Simulation summary

Formula & Space group & Case & Functional & Remark & Result \\
\hline
rutile TiO2 & P42/mnm & Mg on Ti's site next to a vacancy of O, charge +1, spin 1/2, about C1 symmetry, nucleus: O with 3 Ti at 1.92 to 2.10 Å, 2.59 Å from the atom with the most spin & HSE06 & this charge is never the stable one; the sign means little, as η is near 1 & quadrupolar coupling constant χ of oxygen-17 -1.81 MHz; EFG asymmetry parameter η 0.96 \\
reaction Si3H8* → SiH3SiH2* + SiH3* on Si-terminated IrSi(011) (axes b < a < c) precovered with 2.5 CH2CHCH2 per nm² & - & supercell area of 1.57 nm² & RPBE//rev-vdW-DF2 & the layer rearranges into a higher form than its reference, and a lower one may exist; the path may rise further; only an estimate, as no saddle converged; further bonds break past the saddle & transition-state energy relative to the separately adsorbed products 3.51 eV; apparent activation energy relative to the gas-phase reactant 2.16 eV \\
reaction Ir(CH2CHCHCH2)(Cp)* + H* → Ir(CH2CHCHCH2)* + CpH* on Ir(211) precovered with 5.5 H per nm² & - & supercell area of 1.82 nm² & RPBE//rev-vdW-DF2 & the barrier may be far too high, as the path may not begin at the reactant's lowest pose; the barrier may be too low, as DFT didn't follow the whole path; a lower path may have been missed; DFT didn't follow the whole path; the saddle is mainly another motion than the bond's breaking & activation energy Ea (reference: reactants adsorbed separately) 2.23 eV \\
H-saturated Si(100)-2×1 (two H per dimer, one on each Si) & - & band of the symmetric Al-C stretch of CH3 bonded to Al (one mode per cell) at the reacting site after the step Si-H* + AlMe3 → Si-AlMe2* + CH4, 1.2 nm² surface cell & r2SCAN+rVV10 & not checked against measurements; the product may have lower forms & surface-normal component of the infrared intensity per cell 12 km/mol \\
HiPr-amd adsorbed on Al-terminated NiAl(100) & - & HiPr-amd: N,N'-diisopropylacetamidine & detailed balance with unit sticking on rev-vdW-DF2 & this method missed its lab check on binding energies & base-10 logarithm of the desorption rate constant in s⁻¹ at 200 °C -8.0; base-10 logarithm of the desorption rate constant in s⁻¹ at 300 °C -2.9; base-10 logarithm of the desorption rate constant in s⁻¹ at 400 °C 0.6 \\
monoclinic hafnium dioxide & P2_1/c & nearest-neighbor Y_Hf–Lu_Hf pair, charge -1, spin 1/2, about C1 symmetry, nucleus: Y with 7 O at 2.17 to 2.34 Å, part of the defect, 2.34 Å from the atom with the most spin & r2SCAN on HSE06 geometries & this charge is never the stable one; the isotropic part lacks core polarization & isotropic hyperfine constant a of yttrium-89 3.91 MHz; A_dip(⁸⁹Y) (A∥ = A_iso + 2A_dip) 0.16 MHz \\
the product complex of the gas-phase ligand exchange Nb((CH3)3CN)(N(CH3)2)3 + Si2H6 → NbH((CH3)3CN)(N(CH3)2)2 + CH3N(CH3)SiH2SiH3 & - & singlet & PW6B95-D3(BJ)//ωB97X-D3(BJ) & not checked against measurements & relative enthalpy ΔH at 298 K (isolated reactants taken as zero) -5.1 kJ/mol \\
an extra C atom in amorphous Ru37Ta37N26 & - & mean over cells, no tunneling & r2SCAN + harmonic transition-state theory & not checked against measurements; an unconverged hop may be higher; a cell of the glass isn't fully settled; the settled glass's own saddles weren't calculated, which makes the barrier unsure; for H in metallic glasses such barriers are mostly above the measured ones; a learned potential made the glass; may be off by several orders of magnitude & log₁₀[D(25 °C)/(m²/s)] -41.7; log₁₀[D(100 °C)/(m²/s)] -34.6; log₁₀[D(400 °C)/(m²/s)] -22.0 \\
amorphous SiO2 with one OH group per six Si atoms (Si36O75H6 model) & - & one Cl2 molecule, at the limiting aperture of a single model cell, centered 0.73 Å from the closest atom of the undeformed glass, with a nearest contact of 2.31 Å from diffusant Cl to network H & transition-state theory on r2SCAN+rVV10 & not checked against measurements; the glass is a bond-switching model; uncertain by an order of magnitude or more; a real film may be far more permeable & log₁₀[P/(mol m⁻¹ s⁻¹ Pa⁻¹)] (that cell, dilute gas, 200 °C) -25.8; log₁₀[P/(mol m⁻¹ s⁻¹ Pa⁻¹)] (that cell, dilute gas, 400 °C) -22.8 \\
bare Ru(0001) slab & - & N atom (bonded to 2 C and Hf, and to Ru of the surface; one of 3 alike) of intact adsorbed Hf(NEt2)4, θ = 0.63 nm⁻² & PBEsol ΔSCF on r2SCAN+rVV10 geometries & not checked against measurements & core-level N 1s binding-energy shift (relative to N bonded to 2 C and Hf in gaseous Hf(NEt2)4, after adding the adsorbate-free surface's work function) 1.11 eV \\
WC-type tantalum mononitride & - & vacancy-assisted diffusion of substitutional Cr on Ta sites, path: the lowest for long-range travel within one plane & PBEsol & a rival form or path lies close; a doubtful electronic state; it may have changed its form; not checked against measurements & migration energy at +2% biaxial strain in the (001) plane 2.997 eV \\
Ti(OH)F2-OTi(OH)3 cluster model of TiO2 at the fourth transition state of its aqueous Ti-O bond cleavage by HF2⁻ & - & 3 further explicit waters, etchant at 1 mol/L, a path on which the metal first binds the new group; at this point: Ti-O breaks & ωB97M-V/SMD//B3LYP-D4 & - & Ti–O(leaving group) Wiberg bond index 0.05; q_IAO(central Ti) 1.65 e; q_IAO(leaving O) -0.81 e \\
bare Pt(111) slab & - & As atom (bonded to 3 Pt of the surface) of reacted AsH3 (split into As (on Pt) and 3 × H (on Pt)), θ = 0.94 nm⁻² & r2SCAN ΔSCF on r2SCAN+rVV10 geometries & its lab check passed, but had no case like this; its calibration, in a metal, may not carry over; other products may be lower & EB(As 3d5/2) (EF = 0, calibrated to one experimental line) 41.00 eV \\
amorphous In-Ga oxide (In:Ga = 2:1) & - & In atom (with a share of the trapped electrons; neighbours O at 2.17, 2.17, 2.24, 2.27 and 2.33 Å; H at 2.38 Å; nearest metal In at 3.09 Å; 1.96 Å from the defect) at an O vacancy holding one H (charge -1; as H on metal; the missing O was bonded to 2 In and 2 Ga; nearest metals In at 1.6 Å, In at 2.0 Å, Ga at 2.2 Å, Ga at 3.0 Å and Ga at 3.3 Å) & r2SCAN & a learned potential made the glass; it may ionize in a larger cell; metals trap two of the electrons, and in HSE06 such forms are almost never as stable as charge +1; includes a lasting rearrangement of the glass & sphere-projected s population difference for the same atom (defective minus defect-free) 0.05 \\
a-HfO2-coated a-In3GaZn2O8 & - & Hf atom (bonded to 6 O at 2.02 to 2.47 Å and 1 H at 2.33 Å; bonded to the added H; 4.5 Å into the amorphous HfO2 from the interface) at interstitial H (charge +1; 5.6 Å into the amorphous HfO2 from the interface) in a stack & PBEsol ΔSCF on HSE06 geometries & atoms' shifts narrowly missed their lab check; one small model of the interface; the frozen core made Hf's shifts 21% too large in test molecules & Hf 4f chemical shift from the average binding energy in the bulk-like region of the amorphous HfO2 in the absence of the defect 0.54 eV; Hf 4f binding energy shift due to initial-state effects, relative to the line averaged over the interior of the amorphous HfO2 before the defect is introduced 0.55 eV; screening contribution to the Hf 4f binding-energy shift with respect to the average inside the a-HfO2 without the defect -0.01 eV \\
reaction Zr(CH3)* + H* → Zr* + CH4* on Al-terminated D023-ZrAl3(110) & - & - & RPBE//rev-vdW-DF2 & the saddle is only one stage's, and another may be higher; a lower minimum lies just before the saddle; DFT didn't follow the whole path & activation energy Ea (reference: reactants adsorbed separately) 0.55 eV \\
amorphous In-Ga oxide (In:Ga = 3:1) & - & In atom (with a share of the trapped electrons; neighbours O at 2.13, 2.14 and 2.24 Å; nearest metal In at 2.78 Å; 1.3 Å from the defect) at an O vacancy with one H 2.3 Å away (charge -1; as H on metal; the missing O was bonded to 3 In; the metals nearest to the vacant site are In at 1.3 Å, In at 2.0 Å, In at 2.5 Å, In at 3.7 Å and In at 3.8 Å) & LAK ΔSCF on r2SCAN geometries & not checked against measurements; a learned potential made the glass; the structure isn't a minimum in HSE06; it may ionize in a larger cell; metals trap two of the electrons, and in HSE06 such forms are almost never as stable as charge +1; without the cell's charged background, about 0.2 eV higher per unit of positive charge & EB(In 3d) − ⟨EB(In 3d, defect-free film)⟩ -0.28 eV \\
gaseous PdH(hfac) & - & name: (hexafluoroacetylacetonato)hydridopalladium & G0W0@ωB97X-D3(BJ)//ωB97X-D3(BJ) & not checked against measurements & ionization energy of occupied level 13, counted from the highest, degenerate levels grouped 16.0 eV; ionization energy of occupied level 14, counted from the highest, degenerate levels grouped 16.6 eV; ionization energy of occupied level 15, counted from the highest, degenerate levels grouped 17.0 eV; ionization energy of occupied level 16, counted from the highest, degenerate levels grouped 17.1 eV; ionization energy of occupied level 17, counted from the highest, degenerate levels grouped 17.5 eV; ionization energy of occupied level 18, counted from the highest, degenerate levels grouped 18.5 eV \\
a-Ga-Zn-O (cation ratio Ga:Zn = 2:1) & - & O atom (bonded to 2 Ga and 2 Zn; to 1 Ga and 2 Zn without the defect; 3.67 Å from the defect) at interstitial H (charge -1; as a hydroxyl; nearest metals Ga at 2.3 Å, Zn at 2.4 Å, Ga at 2.5 Å, Ga at 2.5 Å and Zn at 2.7 Å) & LAK on r2SCAN geometries & such values missed their lab check; a learned potential made the glass; metals trap two of the electrons; includes a lasting rearrangement of the glass; the sign means little, as η is near 1 & ¹⁷O C_Q -3.26 MHz \\
missing N atom near the interface of a Si3N4 film on GaN(1-100) & - & d = 4.4 Å from interface 2 into GaN, NN: 4 Ga & r2SCAN & one site in one model; the same calculation in HSE06 missed its lab check & +1/0 CTL relative to the GaN VBM 2.34 eV \\
reaction NiCpN* → NiN* + (Cp)* on Al-terminated Ni2Al3(10-11) & - & - & RPBE//rev-vdW-DF2 & the surface itself rearranges; only an estimate, as no saddle converged; further bonds break past the saddle & intrinsic activation energy of the surface step, from the adsorbed reactant 1.01 eV \\
NiSi2 & Fm-3m & Mo on Si's site, rich limits set by the pure elements or spontaneous vacancies, ignoring other compounds & optB86b-vdW on r2SCAN geometries & not checked against measurements & heat of solution of bulk molybdenum at the Ni-rich limit 0.68 eV; heat of solution of bulk molybdenum at the Si-rich limit 1.17 eV \\
near-interface regular Si–O bond, a-Al2O3 on a-SiO2 & - & 0.4 Å into the amorphous Al2O3 from interface 1, total charge 0, reaction: among the atoms of Si-O + a free H atom, a step that breaks Al-O, Al-O and Al-O and forms Al-O and O-H & RPBE & one path at one site in one model; a more direct path may be much lower; not checked against measurements & TS energy relative to the neutral site and a gas-phase H atom 1.43 eV \\
a-InGaZnO4 functionalized with OH at 6.9 groups/nm² & - & Sn atom (in C2H7O3Sn; bonded to 3 O, and to 2 O of the surface) of the adsorbed product of the step O-Sn(OMe)3* + H2O → O-Sn(OH)(OMe)2* + MeOH (earlier: Sn(OMe)4 monomer binds at O-H and loses OMe as MeOH), θ = 0.86 nm⁻² & r2SCAN+rVV10 & one small patch, and a learned potential made the glass; the surface is metastable, as it has a lower form; the product may have lower forms & smallest bonded Sn–O distance 1.95 angstrom; maximum Sn–O bond length 2.09 angstrom; minimum adsorbate–substrate bond length d(Sn–O) 1.99 angstrom; d_max(Sn–O) to the surface 2.05 angstrom; vertical distance above the highest heavy atom of the adsorbate-free surface 0.7 angstrom \\
amorphous In-Ga-Zn oxide (In:Ga:Zn = 2:1:3) & - & In atom (neighbours O at 2.10, 2.11, 2.15, 2.27 and 2.41 Å; H at 1.90 Å; nearest metal In at 3.17 Å; 1.9 Å from the defect) at an O vacancy holding one H (charge -1; as H on metal; the missing O was bonded to 2 In and 2 Zn; nearest metals In at 2.2 Å, In at 2.3 Å, Zn at 2.4 Å, Ga at 2.9 Å and Zn at 3.0 Å) & LAK ΔSCF on r2SCAN geometries & not checked against measurements; a learned potential made the glass; it may ionize in a larger cell; metals trap two of the electrons, and in HSE06 such forms are almost never as stable as charge +1; without the cell's charged background, about 0.2 eV higher per unit of positive charge & EB(In 3d) − ⟨EB(In 3d, defect-free film)⟩ -0.35 eV \\
SiH2Cl2 adsorbed on AlN(10-10) with one NH2 on each top Al and one H on each top N & - & associative (non-dissociative) adsorption at 1.08 nm⁻² & r2SCAN+rVV10 & not checked against measurements; partly dissociated, with a bond stretched by over 18% & energy of adsorption, negative when adsorption is favorable -1.03 eV \\
monoclinic ZrO2 & P21/c & Al on Zr's site next to N on O's site, charge +3, spin 1/2, on the O site with 3 Zr at a mean 2.09 Å, about C1 symmetry, nucleus: O with 1 N at 1.35 Å and 2 Zr at 2.19 to 2.31 Å, 1.35 Å from the atom with the most spin & r2SCAN on HSE06 geometries & - & quadrupolar coupling constant χ of oxygen-17 -12.5 MHz; net spin within the atom's Voronoi cell 0.115 electrons \\
cubic indium(III) phosphide & F-43m & nearest-neighbor V_In–Si_In pair, charge -1, spin 1/2, about C1 symmetry, nucleus: Si with 4 P at 2.24 to 2.33 Å, part of the defect, 4.98 Å from the atom with the most spin & HSE06 & the isotropic part lacks core polarization & weakest principal silicon-29 hyperfine coupling 0.44 MHz; intermediate-magnitude principal value of the ²⁹Si hyperfine tensor 0.73 MHz; largest-magnitude principal value of the ²⁹Si hyperfine tensor 0.82 MHz \\
hydroxylated α-Al2O3(0001), with 15.3 bridging OH per nm² & - & F atom (in HF, which has no bond to the surface; bonded to H; accepting an H bond from O, donating an H bond to O) of reacted atomic F (turned into HF (with H from the slab, with no bond to the surface)), coverage 0.73 per nm² & HSE06 ΔSCF on r2SCAN+rVV10 geometries & not checked against measurements; other products may be lower & F 1s core-level shift (CLS) from the line of F bound to H in gas-phase HF -4.41 eV \\
hydroxylated bixbyite In2O3(111), with 3.4 bridging OH per nm² & - & C atom (in C2H6Ga; bonded to 3 H and Ga; C-Ga 1.95 Å) of the adsorbed product of the step O-H* + GaMe3 → O-GaMe2* + CH4, coverage 0.56 per nm² & r2SCAN ΔSCF on r2SCAN+rVV10 geometries & its lab check passed, but had no case like this; the product may have lower forms & C 1s BE (vs. E_vac of the adsorbate-free surface, one-point calibration to experiment) 287.71 eV \\
β-Ga2O3 & C2/m & S on O's site, on the O site with 3 Ga neighbours at a mean 1.91 Å, net spin 0 μB at charge +4 and 1 μB at charge +3, in a metastable form at charge +4 & HISS & it has rearranged away from the named sites; the same atoms are lower as another defect; a lower electronic state was found; one charge is never the lowest (negative U); one vibration describes it poorly; such values missed their lab check & Huang–Rhys factor for lattice relaxation after the charge-state change +3 → +4, evaluated in charge state +4 51; effective harmonic phonon energy of the q = +4 potential energy curve in the +4/+3 configuration coordinate diagram 72 meV; effective harmonic phonon energy of the q = +3 potential energy curve in the +4/+3 configuration coordinate diagram 32 meV \\
bare molybdenum (110) substrate & - & band of the C-H stretch of CH3 bonded to N (the higher in wavenumber of 2 such; 2 modes per cell) at the reacting site before the step NMe2* → MeN=CH2* + H* (earlier: NMe2 is adsorbed alone), 1.1 nm² surface cell & PBEsol & - & average bond length for the stretching mode 1.110 angstrom \\